Simulation summary

## orthorhombic AgF₂ (100) surface, terminated by a half-occupied layer of Ag over F
DFT (r2SCAN) results
calculated surface gap: 0.74 eV

## ordered SnSe₁.₅S₀.₅ (100) surface (P1̄, #2), terminated by 3 Se over S
r²SCAN+rVV10 results
calculated surface gap: 0.71 eV

## C₅H₁₀CuO₆ (100) surface (P2₁, #4), terminated by H (out of CuH₂) over O (out of CO), H (out of HO), O (out of HO), HO, C (out of CO), O, H, CuH (out of CuH₂) and H
r²SCAN+rVV10 results
calculated surface gap: 1.77 eV

## CaF₆Pd (011̄2) surface (R3̄, #148), terminated by F over 2 F
DFT (r2SCAN) results
calculated surface gap: 2.39 eV

## BiO₄Ta (010) surface (Pnna, #52), terminated by a half-occupied layer of Bi over O
DFT (r2SCAN) results
calculated surface gap: 3.54 eV

## C₂H₁₀Ga₂Ge₄N₂O₁₂ (12̄0) surface (P1̄, #2), terminated by 2 O over 2 H
r²SCAN+rVV10 results
calculated surface gap: 3.79 eV

## Cu₄Mo₅O₁₇ (001) surface (P1̄, #2), terminated by Cu over O, a half-occupied layer of O and O
DFT (r2SCAN) results
calculated surface gap: 0.88 eV

## MnO₄SiZn (001) surface (Cmcm, #63), terminated by a half-occupied layer of Mn over O
r²SCAN+U results
calculated surface gap: 2.29 eV